With DFT-LDA, we obtain for Mg$_4$La$_4$BiAs$_3$O$_2$ (Amm2, #38) (same cell size and shape as Mg$_4$La$_4$BiSb$_3$O$_2$) a calculated bandgap of 0.00 eV. Calculations on MnBO$_3$ (R$\bar{3}$c, #167) (same cell size and shape as YbBO$_3$) with PBEsol+DMFT yield a calculated bandgap of 0.30 eV. With HSE06 hybrid DFT, we obtain for ordered MgGeTe$_{0.75}$S$_{0.25}$Se (P1, #1) a calculated bandgap of 1.52 eV. Calculations on InNbS3 (P21/m) (on the lattice of AuNbS3) with HSE06+D3(BJ) yield a calculated bandgap of 0.00 eV.